Computed values

Calculations on Na2Au2Si [C2/c] with r²SCAN yield a magnitude of CQ(Au) of 463 MHz and a maximum gold nuclear quadrupole resonance (NQR) frequency of 235 MHz.
With r²SCAN, we obtain for rhombohedral NiSr8Ba6 [No. 148] a magnitude of CQ(Ni) of 2.17 MHz and a maximum nickel nuclear quadrupole resonance (NQR) frequency of 1.09 MHz.
With r²SCAN, we obtain for rhombohedral IrSrF6 [No. 148] a magnitude of CQ(Ir) of 911 MHz and a maximum iridium nuclear quadrupole resonance (NQR) frequency of 455 MHz.
Calculations on orthorhombic AuPd2ZnO6 [No. 65] with r²SCAN yield a magnitude of CQ(Au) of 445 MHz and a maximum gold nuclear quadrupole resonance (NQR) frequency of 225 MHz.
With r²SCAN, we obtain for tetragonal Ga2AuNi2 [No. 127] a magnitude of CQ(Au) of 45.3 MHz and a maximum gold nuclear quadrupole resonance (NQR) frequency of 22.7 MHz.
With r²SCAN, we obtain for cubic IrMgGd4 [No. 216] a magnitude of CQ(Ir) of 505 MHz and a maximum iridium nuclear quadrupole resonance (NQR) frequency of 255 MHz.
Calculations on rhombohedral AuKCl2 [No. 166] with r2SCAN+rVV10 yield a magnitude of CQ(Au) of 508 MHz and a maximum gold nuclear quadrupole resonance (NQR) frequency of 254 MHz.
Calculations on La3CoGa2 [C2/c] with r²SCAN yield a magnitude of CQ(Ga) of 17.0 MHz and a maximum gallium nuclear quadrupole resonance (NQR) frequency of 8.97 MHz.
Calculations on Sr2Au6ZnSi [R-3m] with r²SCAN yield a magnitude of CQ(Au) of 306 MHz and a maximum gold nuclear quadrupole resonance (NQR) frequency of 156 MHz.
Calculations on orthorhombic IrTiGe [No. 62] with r²SCAN yield a magnitude of CQ(Ir) of 120 MHz and a maximum iridium nuclear quadrupole resonance (NQR) frequency of 63.5 MHz.
Calculations on rhombohedral HgMgI2 [No. 166] with r2SCAN+rVV10 yield a magnitude of CQ(Hg) of 6.55 MHz and a maximum mercury nuclear quadrupole resonance (NQR) frequency of 3.28 MHz.
With r²SCAN, we obtain for trigonal AuCuY2Ge2 [No. 156] a magnitude of CQ(Au) of 382 MHz and a maximum gold nuclear quadrupole resonance (NQR) frequency of 191 MHz.